At the r2SCAN on HSE06 geometries level, Pt_Si–Sb_Si in diamond cubic silicon (charge 0, spin 1/2, about Cs symmetry, nucleus: Pt with 3 Si at 2.30 to 2.33 Å and 1 Sb at 2.55 Å, part of the defect and with the most spin) shows a site spin magnetisation (Voronoi-cell integration) of 0.219 electrons.

According to r2SCAN-D4/SMD//B3LYP-D4, the reaction HF + Ti(OH)3(OSiF3) → SiF4 + Ti(OH)4 in aqueous solution (undissociated solutes at 1 mol L⁻¹ in pure water, no explicit solvent molecules) (remark: checked against only a few measurements; the continuum hydrates HF too weakly) has a ΔG_rxn at 25 °C of 0.1 kJ mol⁻¹.

According to PBEsol on r2SCAN geometries, V_Ni migration in nickel disilicide (space group Fm-3m) (self-diffusion, chemical potentials bounded by the elemental phases or spontaneous vacancy formation, competing compounds not considered) (remark: the same calculation in r2SCAN missed its lab check; diffusion in real samples may be far faster) has an activation energy of diffusion with equilibrium vacancies, Ni-rich of 5.63 eV and an activation energy of diffusion with equilibrium vacancies, Si-rich of 4.28 eV.

At the PW6B95-D3(BJ)//ωB97X-D3(BJ) level, the reaction of gaseous Mo(CH2CHCH2)Cp(CO)2 with TiCl4 to give MoCpCl(CO)2 and Ti(CH2CHCH2)Cl3 (remark: not checked against measurements) shows a relative enthalpy ΔH of the singlet TS in step 1 of 2 at 298 K (separated reactants as zero) of 113.8 kJ mol⁻¹.

According to HSE06 on r2SCAN geometries, an O atom (bonded to 2 Ga and 1 Zn; 3.35 Å from the defect) at interstitial H (charge -1; as H on metal; nearest metals Zn at 1.7 Å, Ga at 2.0 Å, In at 2.2 Å, In at 2.3 Å and Zn at 2.9 Å) in amorphous In-Ga-Zn-O (In:Ga:Zn = 2:3:1) (remark: such values missed their lab check; a learned potential made the glass; usually not the lowest form at this charge) has a C_Q (e²qQ/h) of ¹⁷O of 4.86 MHz.

At the DD-RSH-CAM + a hydrogenic model with r2SCAN's band mass level, the Al_Mg defect in ordered Mg0.125Zn0.875Se (space group F-43m) (ordered alloy) (remark: this method missed its lab check) shows a (1+/0) donor level above the valence band of 3.18 eV and a (1+/0) donor level below the conduction band of 0.02 eV.

At the ωB97M-V with measured sublimation enthalpies level, the reaction WH2Cp2(g) + 1/4 CH3CH(CH3)OH(g) → W(s) + 7/2 CH3CCH(g) + 1/4 CO(g) (remark: this method missed its lab check) shows an enthalpy change of the reaction at 298 K of 4.22 eV.

At the transition-state theory on RPBE with r2SCAN+rVV10's prefactor level, a single H atom adsorbed on Al(100) (remark: the same calculation in r2SCAN+rVV10 missed its lab check on barriers) shows a single-path hopping rate in the most favourable direction at 25 °C of 1.5e+10 s⁻¹, a single-path hopping rate in the most favourable direction at 100 °C of 7.2e+10 s⁻¹, a single-path hopping rate in the most favourable direction at 250 °C of 4.4e+11 s⁻¹ and a single-path hopping rate in the most favourable direction at 400 °C of 1.2e+12 s⁻¹.

At the DFT (r2SCAN) level, an O atom (bonded to 1 Ga and 2 Zn; 3.42 Å from the defect) at an O vacancy holding two H (charge +2; as one H on metal and a hydroxyl; the missing O was bonded to 1 In, 1 Ga and 2 Zn; nearest metals Zn at 2.0 Å, Zn at 2.0 Å, In at 2.2 Å, Ga at 2.4 Å and Zn at 3.4 Å) in amorphous In-Ga-Zn-O (In:Ga:Zn = 1:1:2) (remark: such values missed their lab check; a learned potential made the glass) shows a C_Q (e²qQ/h) of ¹⁷O of 4.47 MHz and an asymmetry parameter of the nuclear quadrupole interaction of 0.38.

At the DFT (r2SCAN) level, the Ge_Si defect in titanium silicocarbide (space group P63/mmc) shows a QTAIM atomic charge q(Ge) of -1.00 e, a Ge magnetic moment of 0 μ_B, a trace of the relaxation volume tensor of 1.7 Å^3, a shortest germanium-titanium distance of 2.70 angstrom and a shortest germanium-silicon distance of 3.09 angstrom.

At the rev-vdW-DF2 level, O diffusion into the stepped Ir(211) surface (O overlayer of areal density 15.1 nm⁻² (11 atoms per cell), most weakly held atom penetrating from its optimal site on the surface to its optimal site no more than 2.15 Å beneath it, remainder left adsorbed) (remark: not checked against measurements) shows an overall activation energy (no ZPE) of 2.37 eV, a zero-point energy (ZPE) contribution to the activation barrier of -0.02 eV and a prefactor of the rate constant at 300 °C of 5.9e+12 s⁻¹.

According to TASK on r2SCAN geometries, Te-doped AlAs (F-43m, 3.4×10²⁰ cm⁻³, 1.56% of As sites substituted) (neutral dopants on a regular lattice, r2SCAN cell of the dopant-free crystal, SOC off) (remark: not checked against measurements) has an impurity scattering potential for electrons (rms matrix element times cell volume) at q = 1.11 Å⁻¹ and 0.00 eV from the conduction band edge of 110 eV Å³.

At the r2SCAN+rVV10 level, a periodic stack of TiO2 and ZrO2 (101) layers sharing one rutile lattice (repeated bilayer of 1 and 3 cation planes, free of stress, monoclinic space group Pc) (remark: not checked against measurements) shows a Zr effective coordination number of 6, a maximum deviation of zirconium from its ideal crystallographic position of 0.10 angstrom and a maximum deviation of oxygen from its ideal crystallographic position of 0.16 angstrom.

According to LAK on r2SCAN geometries, an O atom (bonded to 2 In and 1 Ga at 1.85 to 2.21 Å) in amorphous In-Ga-Zn-O (In:Ga:Zn = 3:1:1) (defect-free, melt-quenched sample 7) (remark: such values missed their lab check; a learned potential made the glass) has a C_Q (e²qQ/h) of ¹⁷O of 3.99 MHz.

According to rev-vdW-DF2, the band of the Al-C stretch of CH3 bonded to Al (one mode per cell) at the reacting site after the step AlMe3 → AlMe2* + Me* on bare (110)-oriented Mo (slab model with a cell area of 1.1 nm²) (remark: the product may have lower forms) has an average interatomic distance in the bonds that stretch of 1.973 angstrom.

According to hybrid DFT (HSE06), interstitial O near the interface of Al2O3 on Si(001) (0.6 Å into the Si from interface 2, the lower (001) face of Si against Al2O3, bonded to 2 Si at charge 0, bonded to 2 Al at charge -2) (remark: one site in one model; one charge is only metastable; not converged with the cell's size; its depth differs with its charge; this method missed its lab check) has a Fermi level above the amorphous Al2O3 VBM at which charge states 0 and -2 have equal formation energy of 4.76 eV and an EC − Et (0/-2, a-Al2O3) of 0.68 eV.

According to DFT (r2SCAN), cleavage fracture on (111) planes in boron arsenide (space group F-43m) (split across an interplanar gap of 2.07 Å, exposing boron on one face and arsenic on the opposite face) (remark: not checked against measurements; may depend on the slab's thickness) has a relaxed W_sep (1×1 cell, total for the two surfaces) of 4.02 J/m2, a rigid decohesion energy (sum over both surfaces, no relaxation) of 4.45 J/m2 and a rigid separation energy per cut bond of 2.76 eV.

According to DFT (r2SCAN), an O atom (neighbours Ga at 1.84 Å (which has 4 O), Ga at 1.89 Å (4 O), Zn at 2.01 Å (4 O); H at 2.19 Å; 2.19 Å from the defect) at interstitial H (charge -1; as H on metal; nearest metals In at 1.7 Å, Ga at 1.8 Å, Ga at 2.5 Å, Zn at 3.1 Å and Ga at 3.4 Å) in amorphous In-Ga-Zn-O (In:Ga:Zn = 1:2:1) (remark: such values missed their lab check; a learned potential made the glass; usually not the lowest form at this charge; includes a lasting rearrangement of the glass) has a C_Q (e²qQ/h) of ¹⁷O of -4.78 MHz and an asymmetry parameter of the nuclear quadrupole interaction of 0.61.

At the DD-r2SCAN level, a vacancy of Y in cubic Y2O3 (space group Ia-3) (on the Y site with 6 O neighbours at a mean 2.28 Å, net spin 3 μB at charge +2 and 2 μB at charge +1) (remark: the spin is unsure; such values missed their lab check) shows a photoluminescence linewidth at 0 K for recombination of a conduction-band electron with the defect in charge state +2 of 0.57 eV.

According to HSE06 ΔSCF on r2SCAN+rVV10 geometries, an Al atom (in AlCl; bonded to Cl, and to 3 O of the surface) of the adsorbed product of the step O-H* + O-AlCl2* → (O)2AlCl* + HCl (earlier: AlCl3 monomer binds at O-H and loses Cl as HCl) on amorphous InGaZnO4 with 6.9 OH groups/nm² (θ = 0.86 nm⁻²) (remark: not checked against measurements; one small patch, and a learned potential made the glass; the surface is metastable, as it has a lower form; the product may have lower forms) has an Al 2p3/2 core-level shift with respect to Al bound to 3 Cl atoms in gaseous AlCl3 of -4.30 eV.

At the r2SCAN + one-dimensional multiphonon theory with HSE06 coupling level, W_Hf–V_O in baddeleyite-type hafnium dioxide (3-fold Hf-coordinated O site, mean distance 2.08 Å, total magnetic moment 2 μB for q = 0 and 3 μB for q = -1, metastable configuration for q = 0) (remark: from an extrapolated curve; such values missed their lab check badly, and real capture can be far faster) shows an electron-capture cross section of the 0 charge state at room temperature, direct multiphonon process of 1.4e-14 cm².

According to r2SCAN+rVV10, wurtzite Al0.75Sc0.25N co-doped with Zn (8.33% of cation sites) and Zr (8.33% of cation sites) (zero stress, one Al28Sc12Zr4Zn4N48 SQS supercell, best unconstrained minimum-energy path found for switching 48 f.u.) has a transition-state volume per cation of 23.43 Å^3, a transition-state c/a ratio of 1.459 and a calculated energy gap (at the transition state) of 2.0 eV.

At the r2SCAN+rVV10 level, the ligand transfer F* + Hacac → acac* + HF, which hands acac to a top Si atom (originally bonded to 3 N and 1 F) on (0001)-oriented β-Si3N4 with a mixed surface termination of F (6.0 per nm²) and NH (6.0 per nm²) (in-plane supercell area: 1.50 nm2) shows an oxygen-silicon distance in the transition-state geometry, for the bond that forms of 1.74 angstrom, a hydrogen-fluorine distance in the transition-state geometry, for the bond that forms of 1.23 angstrom, a H-O separation at the saddle point (bond broken in the reaction) of 1.13 angstrom, a F-Si separation at the saddle point (bond broken in the reaction) of 2.31 angstrom and a minimum possible magnitude of the TS imaginary frequency of 231 1/cm.

According to RPBE, grain boundary diffusion of N along the Σ5 (210)[001] symmetric tilt grain boundary in fcc Cu (remark: the same calculation in r2SCAN missed its lab check) has a sum of migration energy along [001] and any defect formation energy of 0.39 eV, a sum of migration energy along [1-20] and any defect formation energy of 0.63 eV, an activation energy in the easiest direction minus the bulk value of -0.47 eV and an activation energy in the easiest direction minus the bulk value, plus the segregation energy of -1.08 eV.

According to G0W0@ωB97X-D3(BJ)//ωB97X-D3(BJ), gaseous Ge(OH)3 (name: trihydroxogermanium) (remark: not checked against measurements) has a binding energy of occupied level 1, counted from the highest, with levels of like energy grouped of 9.1 eV, a binding energy of occupied level 2, counted from the highest, with levels of like energy grouped of 11.9 eV, a binding energy of occupied level 3, counted from the highest, with levels of like energy grouped of 12.2 eV, a binding energy of occupied level 4, counted from the highest, with levels of like energy grouped of 13.0 eV, a binding energy of occupied level 5, counted from the highest, with levels of like energy grouped of 13.4 eV and a binding energy of occupied level 6, counted from the highest, with levels of like energy grouped of 14.1 eV.

At the HSE06 on r2SCAN+rVV10 geometries level, zinc blende AlN with Fe on 8.33% of the cation sites (stress-free, one quasi-random Al44Fe4N48 cell) (remark: not checked against measurements) shows a relative energy with respect to the wurtzite phase of 49.9 meV per formula unit.

At the binary-encounter-Bethe (BEB) theory on G0W0 levels//ωB97X-D3(BJ) level, gaseous ZrCp (name: (cyclopentadienyl)zirconium) (remark: not checked against measurements; a ground state's spin is unsure) shows a Maxwellian electron-impact ionization rate coefficient at Te = 2 eV of 4.9e-15 m³/s, a Maxwellian electron-impact ionization rate coefficient at Te = 3 eV of 1.8e-14 m³/s, a Maxwellian electron-impact ionization rate coefficient at Te = 5 eV of 6.4e-14 m³/s and a Maxwellian electron-impact ionization rate coefficient at Te = 10 eV of 2.1e-13 m³/s.

At the DFT (r2SCAN) level, an In atom (with a share of the trapped electrons; neighbours O at 2.09, 2.13, 2.15, 2.59 and 2.64 Å; nearest metal Ga at 2.57 Å; 3.07 Å from the defect) at an O vacancy holding one H (charge -1; as H on metal; the missing O was bonded to 1 In and 3 Ga; nearest metals Ga at 1.4 Å, Ga at 2.0 Å, Ga at 2.3 Å, In at 3.1 Å and Ga at 3.3 Å) in a-InGaO (In:Ga = 1:2) (remark: a learned potential made the glass; metals trap two of the electrons, and in HSE06 such forms are almost never as stable as charge +1) shows a defect-induced increase in the s-electron population of the atom's sphere of 0.13.

At the ωB97M-V//ωB97X-D3(BJ) level, the gas-phase oxygen atom transfer (OAT) reaction of CoCl2 with N2O forming CoOCl2 and N2 shows an Eckart tunneling coefficient of the highest-lying transition state at 100 °C of 2.2, an Eckart tunneling coefficient of the highest-lying transition state at 200 °C of 1.6, an Eckart tunneling coefficient of the highest-lying transition state at 300 °C of 1.4 and an Eckart tunneling coefficient of the highest-lying transition state at 400 °C of 1.3.

According to r2SCAN+rVV10 on rev-vdW-DF2 geometries, an ordered monolayer of the aminosilane C10H12F5NSi (O-H* + R-SiMe2(NMe2) → O-SiMe2R* + HNMe2, R = pentafluorophenyl) on OH-terminated α-quartz SiO2(0001) with 9.7 geminal OH groups per nm² (2.44 molecules/nm², 2 per cell) (remark: this kind of calculation missed its lab check; such changes were mostly too negative) has a work function shift relative to the uncoated surface, from the vacuum potential step in the absence of band bending of -0.11 eV.

According to RPBE, a single F atom adsorbed on Rh(100) (remark: not checked against measurements) has an atomic adsorption energy with respect to the isolated atom (negative means binding) of -3.554 eV.

At the rev-vdW-DF2//r2SCAN+rVV10 level, the reaction C2H5* + H* → C2H6(g) (recombinative desorption) at a threefold atom at the trench's edge and the dimer atom that it bears (Ga-C2H5 and As-H) on β2 phase of the otherwise clean GaAs(001)-(2×4) surface (2.55 nm² simulation cell) (remark: r2SCAN+rVV10 missed its lab check on barriers; a higher saddle may lie on the way; the surface rearranged as it relaxed) shows an activation energy of 1.58 eV and a reverse reaction barrier relative to the adsorbed product state of 1.95 eV.